First-principles data

Q: What does harmonic transition-state theory on r²SCAN+rVV10//rev-vdW-DF2 give for the reaction WO2Br2* → WO2Br* + Br* on W(110) (remark: the same calculation in rev-vdW-DF2 missed its lab check on barriers)?
A: The lg(k_rev/s⁻¹) at 300 °C, site-normalised, unit coverages is 6.5 and the log10 of the probability of reaction per surface impingement from the gas at 300 °C is 0.0.

Task: estimate the r²SCAN on HSE06 geometries result for a vacancy–F defect pair (Va_Si–F_C) in 4H-SiC in P6_3mc, no. 186 (4H polytype, charge -2, spin 1/2, on the hexagonal site of Si and the quasi-cubic site of C, about C1 symmetry, nucleus: F with 1 Si at 1.63 Å, part of the defect, 2.75 Å from the atom with the most spin) (remark: in a test radical the isotropic part was over 25% off the all-electron value).
Answer: isotropic ¹⁹F hyperfine coupling constant 36.8 MHz and anisotropic hf coupling A_aniso of ¹⁹F (A∥ = A_iso + 2A_aniso) 13.2 MHz

Task: estimate the PBEsol result for HfO2 in the polar orthorhombic Pca2_1 structure with La replacing 6.25% of the cations and O vacancies on 1.56% (compensating) and 3.12% (uncompensated) of the O sites (zero stress, single Hf30La2O61 SQS, single domain, axis 1 ∥ long axis, axis 3 ∥ P (fluorite reference)) (remark: not checked against measurements; the gap is narrow, which makes responses unsure).
Answer: stiffness matrix element C11 346 GPa, stiffness matrix element C22 352 GPa, stiffness matrix element C33 346 GPa, stiffness matrix element C23 121 GPa, stiffness matrix element C13 111 GPa and stiffness matrix element C12 138 GPa

Q: What does r2SCAN give for Ge (Fd-3m) with Al on 1.56% of the Ge sites (6.8×10²⁰ cm⁻³) (periodic array of neutral dopants, at the undoped r2SCAN lattice, conduction band edge taken at L) (remark: the same calculation in HSE06 missed its lab check)?
A: The change in conductivity effective mass on including SOC (pristine host, rigid-band model, same hole density) is 14 %.